DFT results

r2SCAN+rVV10 predicts that the reaction O-H* + WCl5 → O-WCl4* + HCl on TiN(111) surface with a full O monolayer at bulk-continuation N sites, one in three O present as O-H (0.93 nm² cell) (remark: this method missed its lab check on barriers; a lower path may exist; crowded by its periodic images; includes a surface proton's move; other bonds change too; the adsorbed molecule is an ion) has an activation barrier (from the adsorbed state) of 1.15 eV. optB88-vdW//r2SCAN+rVV10 predicts that the reaction Mo(CO)5* + H2 → Mo(CO)4(H2)* + CO on methylated amorphous SiO2 (a model of SiOCH), with 2.8 Si-CH3 and 1.4 OH per nm², carrying the product of Mo(CO)6 → Mo(CO)5* + CO (1.45 nm² cell) (remark: not checked against measurements; one patch of a glass that a learned potential made; the ligand could probably leave far faster unaided; the slab may have a lower form) has an activation barrier (from the adsorbed state) of 1.41 eV and a transition-state energy (relative to the separated reactants) of 1.26 eV. optB88-vdW//r2SCAN+rVV10 predicts that the reaction O-[C3H9Si]* + Ru(EtCp)2 → O-Ru(EtCp)* + [C3H9Si]EtCp (Ru(EtCp)2 = bis(ethylcyclopentadienyl)ruthenium) at a full inhibitor layer of (dimethylamino)trimethylsilane (bound by SiMe3(NMe2) + H* → SiC3H9* + C2H7N; 3.1 per nm²) on surface-hydroxylated (-111)-oriented monoclinic HfO2 carrying 2.3 terminally bound and 2.3 bridged OH per nm² (1.31 nm² cell) (remark: not checked against measurements; crowded by its periodic images; from a constrained structure, not a true saddle) has an activation barrier (from the adsorbed state) of 6.00 eV. optB88-vdW//r2SCAN+rVV10 gives the reaction Si-H* + Hf(MeCp)2Me(OMe) → Si-Me* + HfH(MeCp)2(OMe) (Hf(MeCp)2Me(OMe) = methoxo(methyl)bis(methylcyclopentadienyl)hafnium) on H-terminated Si(110) (one H per top-layer Si atom) (1.25 nm² cell) (remark: r2SCAN+rVV10 missed its lab check on barriers) an activation barrier (from the adsorbed state) of 2.10 eV and a transition-state energy (relative to the separated reactants) of 1.28 eV. ωB97M-V//r2SCAN+rVV10 gives the reaction Ru(C5H5)(CO)2* + H2 → RuH(CO)2* + CpH on β-Si3N4(0001) with 6.0 OH and 6.0 NH per nm², carrying the product of O-H* + RuCpEt(CO)2 → O-Ru(C5H5)(CO)2* + C2H6 (1.50 nm² cell) (remark: not checked against measurements; a lower path may exist; the slab has a lower form) an activation barrier (from the adsorbed state) of 2.30 eV and a transition-state energy (relative to the separated reactants) of 2.20 eV.